Computed values

La3AlS6 (Cmc21), (110) surface | r2SCAN | ionisation energy 5.1 eV
Rb3AuSn4 (No. 59), (110)-oriented surface | r2SCAN | ionisation energy 2.3 eV
alpha-LiAlH4, (11-2)-oriented surface | r2SCAN | ionisation energy 6.6 eV
CdGaSbS (No. 160), (11-20)-oriented surface | r2SCAN+rVV10 | ionisation energy 5.1 eV
TiSn2O4 (No. 135), (110)-oriented surface | r2SCAN+rVV10 | ionisation energy 4.9 eV
SrCa(CO3)2 (No. 26), (010)-oriented surface | r2SCAN | ionisation energy 5.9 eV
Cu2ZnGeSe2S2 (Pmn21), (010) surface | r2SCAN | ionisation energy 5.0 eV
CdCN2 (No. 166), (01-12)-oriented surface | r2SCAN | ionisation energy 5.0 eV
B6As (R-3m), (10-11) surface | r2SCAN | ionisation energy 5.9 eV
LiBH3 (No. 12), (110)-oriented surface | r2SCAN | ionisation energy 6.0 eV
C6H14N4 (No. 14), (011)-oriented surface | r2SCAN+rVV10 | ionisation energy 5.0 eV
Ga2SiSe (I-42d), (110) surface | r2SCAN | ionisation energy 5.2 eV
ZrWO4 (No. 13), (110)-oriented surface | r2SCAN | ionisation energy 5.0 eV
Cd2Sn2As3N (No. 5), (001)-oriented surface | r2SCAN | ionisation energy 5.1 eV
ZnRh2O4 (No. 227), (111)-oriented surface | r2SCAN | ionisation energy 4.2 eV
α-Al2O3 (R-3c), (0001) surface | r2SCAN | ionisation energy 6.6 eV